Crystal  Theory  Remark  Result
the reaction SiFCH3* → SiCH3* + F* on Si-terminated hexagonal MoSi2(10-11)  r²SCAN+rVV10//rev-vdW-DF2  not checked against measurements  Δ$_r$E for separately adsorbed species -0.16 eV
the reaction AlHCl* → AlCl* + H* on Al/Co-terminated CoAl(110)  rev-vdW-DF2  -  breaking Al-H bond distance at the TS 2.24 Å; ν$_{imag}$ of the transition state (magnitude, slab frozen) 332 cm⁻¹; net Bader charge of the adsorbate at the transition state 0.56 e